Calculated properties

4H-silicon carbide (space group No. 186), defect pair of substitutional P on the C site and substitutional Mg on the Si site (P_{C}–Mg_{Si}), 4H polytype, charge +2, C3v symmetry, atom: the defect's Mg, with 4 C and 1 P as neighbours by RPBE at r2SCAN's lattice (remark: the ground state's spin is unsure) => largest wavenumber from the one-atom partial Hessian (rest of the lattice frozen) 388 cm^-1